DFT results

Task: estimate the r2SCAN+rVV10 result for BaYb2Sb2 in P-3m1.
Answer: calculated band gap 0.0 eV

Q: What does r2SCAN+U give for MgCoGeO4 in Imma, no. 74?
A: The volume is 10 A^3/atom.